Simulation summary

- low-density amorphous InGaZnO₄ (4.75 g/cm³) with one O atom replaced by N, on a threefold-coordinated O site with Ga (1.83, 1.85 Å) and Zn (1.90 Å) neighbors in the pristine host: r2SCAN (remark: a learned potential made the glass; not checked against measurements, and a related check on crystals missed; one site in one model; includes a lasting rearrangement of the glass; in a larger cell the conduction band may take its electrons) E(1+/1−) - E_VBM 0.82 eV
- molybdenum (Mo) (space group Im3̄m), Pt substitutional: RPBE + defect scattering theory residual resistivity increase per at.% of defects, dilute limit 7.00 μΩ cm per at.%
- amorphous In-Ga-Zn-O (In:Ga:Zn = 2:1:1), O atom (neighbours Ga at 1.92 Å (which has 5 O), In at 2.08 Å (6 O), In at 2.11 Å (6 O)), melt-quench model no. 4, without defects: r2SCAN ΔSCF (remark: not checked against measurements; a learned potential made the glass) EB(O 1s) − ⟨EB(O 1s, defect-free film)⟩ -0.58 eV
- clean Si(001)-(2×1) surface, εxx = εyy = −3.0%, reaction SiH2Cl2(g) → SiHCl2* + H* (dissociative adsorption) at the two atoms of one dimer (bare Si and bare Si), surface cell area 2.22 nm²: HSE06-D3(BJ)//r2SCAN+rVV10 (remark: not checked against measurements) E_ads of the unreacted molecule (negative = bound) -0.65 eV, reaction energy with the separated reactants as the zero of energy, to the product -2.48 eV
- amorphous In-Ga-Zn-O (In:Ga:Zn = 1:3:2), O atom (bonded to 1 In, 2 Ga and 1 Zn; 3.96 Å from the defect) at an O vacancy holding one H (charge +1; as H on metal; the missing O was bonded to 1 Ga and 3 Zn; nearest metals Ga at 1.7 Å, Zn at 2.1 Å, Zn at 2.1 Å, Zn at 2.3 Å and Ga at 3.0 Å): r2SCAN (remark: such values missed their lab check; a learned potential made the glass) C_Q (e²qQ/h) of ¹⁷O 4.02 MHz, asymmetry parameter η of the electric field gradient tensor 0.34
- wurtzite GaN (space group P63mc), Rh on Ga's site, in its lowest form at each charge: HSE06 (remark: not checked against measurements) relaxation volume at charge +1, Fermi level at the top of the valence band 3.1 Å³, ΔV_rel (q = +1, EF = EC) 9.2 Å³, strain derivative of the defect formation energy, dE_f/dε, for biaxial tension in the (001) plane, q = +1, EF at the VBM -130 meV/%, strain sensitivity of the defect formation energy under [100] uniaxial tensile stress, signed minimum over orientations (q = +1, Fermi level at VBM) -88 meV/%, maximum strain derivative of the defect formation energy over orientations, uniaxial tension along [100], charge state +1, Fermi level at the VBM -22 meV/%
- copper (Cu) (space group Fm3̄m), Al solute–vacancy exchange jump into a neighboring Cu site, jump distance 2.53 Å, fractional displacement (0, 0.5, 0.5): LAK + a wind-force scattering model (remark: the same calculation in r2SCAN missed its lab check) electron-wind parameter K = ρZ_wind for I ∥ jump vector, counted negative when the wind drives the atom along the electron flow -154 μΩ cm
- elementary step CCHCHCC* + * → CCHCHC* + C* on Ir(211): non-spin-polarized r2SCAN+rVV10//rev-vdW-DF2 in VASP (remark: the same calculation in rev-vdW-DF2 missed its lab check; these minima needn't be the lowest) Ea (forward, from the last local minimum before the TS) 1.001 eV, ETS − E(local minimum just after the TS) 0.091 eV
- surface decomposition of HCHO* to HCO* + H* on the Si termination of CoSi₂(111): RPBE//rev-vdW-DF2 ETS − EIS, with the adsorbed reactant as initial state 0.63 eV, transition-state energy referenced to the vapor-phase reactant 0.11 eV
- organosilicate glass (SiCOH) with one methyl group to each Si (modelled as Si22C22O33H66), one Xe atom, at one cell's bottleneck, centred 1.53 Å from the nearest atom of the undisturbed glass, closest contact Xe to H 2.87 Å: PBE0-D3(BJ) on r2SCAN+rVV10 geometries (remark: not checked against measurements; the glass is a bond-switching model; what the saddle joins is unconfirmed; one of the path's saddles is unconfirmed, so the barrier may be too low; a lower path may be missing; the top is approximate, as no saddle converged) activation energy of permeability (peak of the lowest-barrier path across the glass, gas-phase reference) 0.37 eV, activation energy for diffusion, from the most stable site to the top of the easiest path through the glass 0.55 eV
- gaseous Zr(iPr)(OMe)3, name: isopropyltrimethoxozirconium: ωB97X-D3(BJ) E_ZPE 5.902 eV
- ZrO₂:Sb (Pca2₁, 12.5% cation-site substitution, 3.12% of O sites vacant for charge balance), 0 GPa, Zr₂₈Sb₄O₆₂ quasirandom supercell, single configuration, single domain, 1-axis on the long axis, 3-axis on the polarization vector as defined from cubic fluorite: r2SCAN+rVV10 C33 (clamped-ion) 397 GPa
- otherwise H-passivated Ge(110) surface, reaction NH3(g) → NH2* + H* (dissociative adsorption) at two bonded surface atoms (bare Ge and bare Ge), surface cell area 1.36 nm²: HSE06-D3(BJ)//r2SCAN+rVV10 with a ωB97M-V cluster correction (remark: r2SCAN+rVV10 missed its lab check on barriers) Ea (relative to the adsorbed state) 1.75 eV, ETS − E(separated reactants) 0.50 eV, Ea,rev 1.75 eV
- the gas-phase dissociative ionization e⁻ + C2H4 → C2H3 + H⁺ + 2 e⁻, parent molecule: ethylene: PBE0-D3(BJ)//ωB97X-D3(BJ) thermodynamic threshold (T = 0 K) 18.19 eV
- clean GaN(10-10), neutral Al atom on Ga's site, 1.32 nm² cell: r2SCAN+rVV10 Bader charge of the Al atom (in the top atomic layer) 2.43 e, Bader charge of the Al atom (in the second atomic layer) 2.50 e, Bader charge of the Al atom (in the third atomic layer) 2.49 e, Bader charge of the Al atom (in the fourth atomic layer) 2.50 e, Bader charge of the Al atom (in the sixth atomic layer) 2.50 e
- Cu substituting for Al at the coincidence interface of Al3Sc(111) with Ti-terminated TiN(111), one solute atom per 0.87 nm², matched at 1:4 surface cells, rotated by 0°, TiN strained by -3.4% and -3.4%: RPBE (remark: the same calculation in r2SCAN missed its lab check; an idealized interface, with no sites tried inside the TiN; the conductor would break within itself first) Rice-Wang change in cleavage work per impurity atom (negative when embrittling), impurity left on the Al₃Sc side of the cleaved interface 0.26 eV